## Ti₅Ge₃ [P6₃/mcm], germanium-site iron (Fe_Ge), sublattice concentration 1/12
HSE06 results
N(E) within ~0.4 eV of EF: 0.486 states/eV per atom

## Zr₅Te₄ [I4/m], tellurium-site selenium (Se_Te), sublattice concentration 1/12
r2SCAN results
N(E) within ~0.4 eV of EF: 0.632 states/eV per atom

## Rh₅Ge₂Si [Pbam]
rev-vdW-DF2 results
N(E) within ~0.4 eV of EF: 0.515 states/eV per atom

## Mg₄Ag₅Bi [P4/mmm], bismuth-site lead (Pb_Bi), sublattice concentration 1/4
HSE12 results
remark: doubtful
N(E) within ~0.4 eV of EF: 0.216 states/eV per atom